DFT results

With r2SCAN meta-GGA, we obtain for La6AgAl in I4/mmm a width of the hyperbolic region of 0.00 eV and an average interband ε₂ between 800 and 2500 nm of 55.
Calculations on Ti2NbBi in P4/mmm with r2SCAN meta-GGA yield a R at λ = 450 nm of 54 %, a R at λ = 550 nm of 59 %, a R at λ = 633 nm of 60 % and a R at λ = 650 nm of 60 %.
With r2SCAN meta-GGA, we obtain for hexagonal CuZr$_6$Te$_2$ in P$\bar{6}$2m a shear elastic modulus of 61.0 GPa, an E of 156 GPa, a Poisson's ratio σ of 0.28, a ρ$_{calc}$ of 7.43 g/cc, a bulk modulus −V(∂P/∂V) of 118 GPa and an A^U of 0.05.
With r2SCAN meta-GGA, we obtain for hexagonal IrMnGe in P$\bar{6}$2m a B$_0$ of 166 GPa.
With r2SCAN+rVV10, we obtain for triclinic PdSb$_2$F$_{12}$ in P$\bar{1}$ a bulk modulus divided by modulus of rigidity of 2.03, a speed of longitudinal sound waves of 2.83 km s⁻¹, a transverse sound velocity of 1.54 km s⁻¹, a Debye sound velocity v$_D$ of 1.72 km s⁻¹, a Debye temperature (Θ$_D$) of 214 K and a minimum phonon thermal conductivity of 0.58 W/m·K.
Calculations on triclinic C$_6$H$_7$Cl$_2$N in P$\bar{1}$ with r2SCAN+rVV10 yield a bulk modulus divided by modulus of rigidity of 2.32, a speed of longitudinal sound waves of 4.08 km s⁻¹, a transverse sound velocity of 2.13 km s⁻¹, a Debye sound velocity v$_D$ of 2.39 km s⁻¹, a Debye temperature (Θ$_D$) of 325 K and a minimum phonon thermal conductivity of 0.97 W/m·K.
Calculations on orthorhombic V$_3$SrO$_7$ in Pnma with r2SCAN+U yield a hole mass parallel to the c-axis of 3.8 m₀ and a hole mass along the b-axis of 44 m₀.
With r2SCAN meta-GGA, we obtain for hexagonal In$_9$Ir$_2$Ba in P6/mmm (remark: metallic, and in good metals electrons carry most of the heat) a Wiedemann–Franz electronic thermal conductivity at 300 K of 22 W/m·K, a bulk modulus divided by modulus of rigidity of 2.00, a speed of longitudinal sound waves of 3.64 km s⁻¹, a transverse sound velocity of 1.99 km s⁻¹, a Debye sound velocity v$_D$ of 2.22 km s⁻¹, a Debye temperature (Θ$_D$) of 226 K and a minimum phonon thermal conductivity of 0.50 W/m·K.